r2SCAN with a full core hole run on amorphous ternary oxide containing gallium and zinc in a mole ratio of 1 to 1, O atom (of a hydroxyl; neighbours Ga at 1.89 Å (which has 4 O), Ga at 1.92 Å (4 O); H at 0.982 Å; 0.98 Å from the defect) at interstitial H (charge +1; as a hydroxyl; nearest metals Ga at 2.4 Å, Ga at 2.5 Å, Ga at 2.6 Å, Zn at 2.9 Å and Zn at 3.1 Å) (remark: such values missed their lab check; a learned potential made the glass; includes a lasting rearrangement of the glass) finished: defect-induced shift of the same atom's O K-edge onset = 1.34 eV, O K-edge absorption centroid shift relative to the same atom without the defect = 0.94 eV